Computed values

Pt5NiSi6 (space group C2/m, No. 12) / DFT (PBEsol) / mean first-shell distance ⟨R⟩ for the Pt site: 2.910 Å
Pt3Se4 (space group C2/m, No. 12) / DFT (r2SCAN) / mean first-shell distance ⟨R⟩ for the Pt site: 2.671 Å